## K2Sc2As2O (space group I4/mmm)
r2SCAN+rVV10 results
E_form: -1.76 eV atom⁻¹

## orthorhombic FeCs2Se2 (space group Ibam, #72)
HISS results
calculated bandgap energy: 2.34 eV